First-principles data

HSE06 hybrid DFT gives the (100) surface of Mg2Cd3STe4 (Imm2) (9.0 Å film) an IP of 6.19 eV.
HSE12 gives a nanosheet of Ge2SeTe (Pmc21) (number of layers: 2) (remark: doubtful) an IP of 4.41 eV.
DFT-LDA gives a Na2HgSe2(110) slab (I4/mmm) (thickness t = 9.0 Å) an IP of 5.27 eV.
DFT (PBEsol) predicts that the (111) surface of UN2 (Fm-3m) (9.0 Å film) has an IP of 5.46 eV.